Within r²SCAN+rVV10, C15H13Br2ClN2O3 (space group #2) is found to have a distance between the nearest hydrogen and oxygen atoms of 0.98 Å, a distance between the nearest hydrogen and nitrogen atoms of 1.03 Å, a distance between the nearest carbon and hydrogen atoms of 1.08 Å, a distance between the nearest carbon and oxygen atoms of 1.23 Å, a distance between the nearest carbon and nitrogen atoms of 1.29 Å and a nearest-neighbour C–C distance of 1.38 Å.